First-principles data

Ga segregated at the Σ9 (221)[1-10] symmetric tilt grain boundary in bcc Mo, 1 solute atom per 0.89 nm² by r2SCAN (remark: this method missed its lab check) -> segregation energy from a substitutional site in bulk Mo (negative if bound) (most stable site) -0.99 eV
Au at the coincidence interface of Mo(110) with TiN(001), substituting on the most compressed Mo site, one solute atom per 0.84 nm², matched at 12:10 surface cells, rotated by 26.2°, TiN strained by -1.9% and -4.1% by r2SCAN (remark: not checked against measurements; an idealized interface, with no sites tried inside the TiN) -> segregation energy from a substitutional site in bulk Mo (negative if bound) -0.45 eV